* molybdenite (MoS2) (space group P6_3/mmc, no. 194), vacancy-nitrogen pair (v_S–N_S), 2H polytype, at the measured lattice, charge 0, Cs but nearly C3v symmetry: GGA-PBEsol average distance between the defect N atom and 3 neighboring Mo atoms 1.934 Å